Computed values

According to DD-RSH-CAM, a neutral Sc monovacancy in Al5N6Sc (space group P-4m2) (48-atom supercell) has a calculated max. energy gap near EF of 1.263 eV, a calculated energy of the lowest unoccupied state relative to the highest occupied state of 0.000 eV, a net spin magnetization integrated over the cell of 1 μ_B and a largest local magnetic moment (spin contribution) of 0.170 μ_B.
At the hybrid DFT (HSE06) level, a neutral Zn monovacancy (site 1 of 8) in ordered ZnS0.125Se0.875 (space group P3m1) (48-atom supercell) (remark: doubtful: the moment doesn't fit the electron count, so bands are partly filled on this k-mesh) shows a calculated max. energy gap near EF of 1.796 eV, a calculated energy of the lowest unoccupied state relative to the highest occupied state of 0.000 eV, a net spin magnetization integrated over the cell of 0.503 μ_B and a largest local magnetic moment (spin contribution) of 0.098 μ_B.